A sheet of NbS2H (two layers, turned 180°, S over S) was studied in HSE06+D3, where its calculated band gap equals 2.92 eV.
Within SCAN, antiperovskite Sc3InN is found to have a calculated band gap of 0.00 eV.
Within rev-vdW-DF2, Ta4Nb2Mo3W3 (space group R-3m) (1 + 1 superlattice) is found to have a calculated band gap of 0.00 eV.
Sr3CaCuAgSb2 (space group Pmm2, #25) (superlattice with 1/1 periodicity) was studied in mBEEF, where its calculated band gap equals 0.23 eV.
Within DD-RSH-CAM, K2ScInO4 (space group P-6m2, #187) (superlattice with 2/2 periodicity) is found to have a calculated band gap of 5.32 eV.
BaSi2 (space group P6/mmm) was studied in rSCAN, where its calculated band gap equals 0.00 eV. Measurements on BaSi2 (phase not stated) find a band gap of 1.3 eV (approximate value).
Within PBEsol+DMFT, MoMnFeGa (space group F-43m, #216) is found to have a calculated band gap of 0.00 eV.
Within DFT (PBEsol), Sr2MgZnP2F2 (space group P2_1/m, #11) (superlattice with 2/2 periodicity) is found to have a calculated band gap of 1.51 eV.
Sr2MgZnN (space group P4/mmm, #123) was studied in HSE12, where its calculated band gap equals 0.00 eV.
Pt10SnPb (space group Pmmm, #47) (superlattice with 1/1 periodicity) was studied in r2SCAN+SOC, where its calculated band gap equals 0.00 eV.
Within DFT (PBEsol), Ag2In2SeSTe2 (space group R3m) (1 + 1 superlattice) is found to have a calculated band gap of 0.00 eV.
SnPtSSe3 (space group Cm) was studied in r2SCAN+rVV10, where its calculated band gap equals 0.80 eV.
Pt2Mg3Ag3 (space group R-3m, #166) (superlattice with 2/2 periodicity) was studied in DFT (r2SCAN), where its calculated band gap equals 0.00 eV.
Within DFT (LDA), Co4Pt2Cu3Ni3 (space group Pmm2, #25) (superlattice with 1/1 periodicity) is found to have a calculated band gap of 0.00 eV.
Within PBEsol+SOC, Rb2MnBr4 (space group I4/mmm, #139) (remark: not the ground state) is found to have a calculated band gap of 0.72 eV.
Within TASK, FeCo2Al (space group Fm-3m, #225) is found to have a calculated band gap of 0.00 eV.